First-principles data

crystal & system & theory & d$_{min}$(C–Si), adsorbate C to surface Si [Å] & longest C–H bond in the adsorbed species [Å] & d$_{max}$(C-C) within the adsorbate [Å] \\
\hline
CH$_3$CCH$_2$_ad on the mixed Ni–Si termination of NiSi(111) already covered by Si adatoms at an areal density of 13.0 nm⁻² & 1.16 nm² of surface per periodic cell & rev-vdW-DF2 & 1.92 & 1.11 & 1.55 \\